DFT results

formula, symmetry, functional, remark, result
CoGa, "C2/m, no. 12", r2SCAN, -, log moment slope with log volume 2.51; hydrostatic bulk modulus 155 GPa
defect chalcopyrite HgAl2Te4, -, r2SCAN+SOC, -, valence split off energy 0.80 eV; valence spin splitting 0.00 meV; conduction spin splitting 0.00 meV; conduction spin splitting coefficient α 0.12 eV Å
CoNpF6, "R-3m, no. 166", r2SCAN+U, -, volume 18.5 Å³ per atom
NiFe2Cl8, "C2/m, no. 12", r2SCAN+U+rVV10 shifted to the HSE06 gap, -, refractive index at 589 nm (along b) 1.88; refractive index at 589 nm (at 6° from c) 2.02; refractive index at 589 nm (nearly perpendicular to the bc plane) 2.08
ZrNi5Sb, "P4/mmm, no. 123", r2SCAN, -, interband ε2 (0.5 eV) 37; interband ε2 (0.75 eV) 65; interband ε2 (1 eV) 41; interband ε2 (1.25 eV) 35; interband ε2 (1.5 eV) 43; interband ε2 (2 eV) 38
Li3Nd2(BO3)3, "P21/c, no. 14", r2SCAN, 4f levels left out, gap slope with pressure 24.2 meV/GPa; calculated gap slope with log volume -2.61 eV; calculated least direct gap slope with log volume -2.87 eV; hydrostatic bulk modulus 107 GPa
Mn2IrS6, "P-1, no. 2", r2SCAN+rVV10, -, electron mass within layers 1.3 m_e; electron density of states mass 3.0 m_e; effective density of conduction states at 300 K 1.3e+20 per cm³; distance to the next conduction band of its spin 0.17 eV; hole mass 0.53 m_e; hole mass within layers 0.35 m_e
ordered Hg0.4Cd0.4Zn0.2Se, "I-4m2, no. 119", r2SCAN+rVV10, -, hole mass (in the ab plane) 0.54 m_e; hole mass (along c) 1.1 m_e
AgInP2Se6, P-31c, r2SCAN+rVV10, -, distance to the next valence band 0.00 eV
Ba4CaLa3Te8, "R-3m, no. 166", r2SCAN+rVV10, -, "electrons per atom (filled shells, Ba 5p) 6.0; band centre from the Fermi level (filled shells, Ba 5p) -14.64 eV; electrons per atom (filled shells, La 5d) 2.1; electrons per atom (filled shells, La 4f) 0.2; band centre from the Fermi level (filled shells, La 4f) -2.62 eV; electrons per atom (filled shells, Te 5s) 1.7"
Cs2NaPO4, "P21/m, no. 11", r2SCAN, -, formation energy -2.38 eV per atom
Ca2Ir3PtGe4, "P-4m2, no. 115", r2SCAN, -, resistivity times mean free path along worst axis 33.9 ×10⁻¹⁶ Ω m²